Formula & Case & Theory & Electronic DOS in a window of about ±0.2 eV centered on the Fermi energy [states/eV per atom] & Spin polarization ratio near the Fermi energy [%] & Largest atomic spin magnetic moment [μ_B] \\
\hline
CdI2-type CoO$_2$ & 2D sheet, 3-layer & LDA & 0.876 & -53.01 & 0.675 \\